First-principles data

interstitial B at the Σ3 (112)[1-10] symmetric tilt grain boundary in fluorite CoSi2, GB solute coverage = 0.96 atoms nm⁻² by r2SCAN meta-GGA => shortest B-Si contact 2.04 angstrom, shortest B-Co contact 2.18 angstrom, boron solute charge by Bader partitioning -1.57 e, increase in normal expansion over the pure, solute-free grain boundary -0.02 angstrom
interstitial B at the (113) twin boundary of C54-TiSi2, 2.79 at./nm² of solute, a < b < c by r2SCAN meta-GGA => shortest B-Si contact 2.00 angstrom, shortest B-Ti contact 2.40 angstrom, boron solute charge by Bader partitioning -2.07 e, increase in normal expansion over the pure, solute-free grain boundary 0.02 angstrom